Simulation summary

At the LAK level, Li4TaIr3O8 [R-3m] (on the lattice of Li4TaCo3O8) (remark: doubtful) shows a DOS within ~0.4 eV of EF of 0.496 states/eV per atom.
At the TPSS level, monoclinic Ni₃Pt₄CoSi₈ [Pm] shows a DOS within ~0.4 eV of EF of 0.270 states/eV per atom.
According to PBEsol, monoclinic Al₃Ga₃N₄P₂ [Cm] (biaxially strained by -3.6% in the (001) plane) has a DOS within ~0.4 eV of EF of 0.054 states/eV per atom, an elastic strain energy of 26.60 meV atom⁻¹ and a mean in-plane stress σ∥ (positive = tensile) of -8.848 GPa.
At the optB88-vdW level, orthorhombic ReMo₃S₈ [Pmm2] (uniaxial [010] strain of +1.5%, laterally clamped) shows a DOS within ~0.4 eV of EF of 0.240 states/eV per atom.
At the PBE level, Ba2YCu3O8 [P4/mmm] shows a DOS within ~0.4 eV of EF of 0.501 states/eV per atom.
At the r²SCAN level, monoclinic MoTiNb₂S₈ [Cm] shows a DOS within ~0.4 eV of EF of 0.327 states/eV per atom.
According to PBEsol, tetragonal Mo₂WNbSi₈ [I4̄m2] has a DOS within ~0.4 eV of EF of 0.245 states/eV per atom.
At the PBE+D3(BJ) level, hexagonal Cu₂PBr [P6̄m2] shows a DOS within ~0.4 eV of EF of 0.359 states/eV per atom.
At the PBE level, Nb3ZrO8 [I-42m] (+1.5% biaxial strain in the (110) plane) (remark: doubtful: the cells may differ in a second way, such as a distortion that only some of them made, so their differences needn't come from the stated change) shows a DOS within ~0.4 eV of EF of 0.641 states/eV per atom.
According to r2SCAN+rVV10, VReS2Te2 [Pm] (on the lattice of MoReS2Te2) has a DOS within ~0.4 eV of EF of 0.504 states/eV per atom.
At the r²SCAN level, monoclinic Ti₆CN₅ [C2/m] shows a DOS within ~0.4 eV of EF of 0.348 states/eV per atom.
According to PBE, orthorhombic Nb₂ZrSnO₈ [Pmm2] (remark: doubtful) has a DOS within ~0.4 eV of EF of 0.495 states/eV per atom.
According to BLYP, MgCo6Si4Ge2 [P3m1] (-2% biaxial strain in the (0001) plane) has a DOS within ~0.4 eV of EF of 0.501 states/eV per atom.
According to PBEsol, orthorhombic Co₈WNbTi₂ [Pmm2] (biaxially strained by +2% in the (010) plane) has a DOS within ~0.4 eV of EF of 1.515 states/eV per atom, an electron spin polarization in an energy window around EF of -11.86 %, a maximum local spin moment of 0.552 Bohr magnetons and a mean in-plane stress σ∥ (positive = tensile) of 8.279 GPa.
At the r²SCAN level, tetragonal Mo₂Nb₂GeSi₇ [P4mm] shows a DOS within ~0.4 eV of EF of 0.240 states/eV per atom.
According to optB88-vdW, CuIn5Se8 [F-43m] has a DOS within ~0.4 eV of EF of 0.278 states/eV per atom.